DFT results

Formula & Symmetry & Case & Functional & Remark & Result \\
\hline
IrRh3Pt12 & Imm2 & - & DFT-PBEsol & - & volume 15.8 Å³ per atom \\
titanium tin platinum selenide TiSnPtSe$_6$ & P3m1 & - & HSE12s & doubtful & theoretical band gap 0.37 eV \\
barium carbide BaC$_2$ & C2/c & - & DFT-r2SCAN & - & volume 23.4 Å³ per atom \\
Ba4PbSeI2 & P2/m & -4.5% biaxial strain in the (001) plane & LAK & - & volume 43.9 Å³ per atom \\
Y4CdAuZn2 & Pmm2 & +0.75% biaxial strain in the (100) plane & DFT-r2SCAN & - & density of states within about 0.2 eV of the Fermi level 0.732 states/eV per atom; energy relative to the unstrained cell 0.781 meV/atom; mean in-plane stress, positive in tension 0.712 GPa \\
Sc5HfAu4 & P4/mmm & - & PET-OMat-S (machine-learned potential) & - & bulk modulus 94 GPa \\
Sc4Pt2PdNi & R-3m & - & BEEF-vdW & doubtful: it includes the strain energy of another functional's geometry & formation energy -0.96 eV per atom \\
ScAg5As & P4/mmm & +2% biaxial strain in the (001) plane, other dimensions held & r2SCAN+SOC & - & theoretical band gap 0.00 eV \\
TaSn3S7Te & P3m1 & - & r2SCAN+D3(BJ) & - & density of states within about 0.4 eV of the Fermi level 0.316 states/eV per atom \\
trirutile Li$_2$TiF$_6$ & - & +2.4% biaxial strain in the (100) plane, other dimensions held & evGW0@r2SCAN & - & theoretical smallest direct gap 9.578 eV \\
copper cadmium chloride Cu$_2$CdCl$_4$ & I-42m & - & DFT-PBEsol & - & formation energy -0.69 eV per atom \\
Li$_3$SbS$_3$ & R-3 & - & DFT-PBEsol & doubtful & mean electron effective mass 0.76 electron masses \\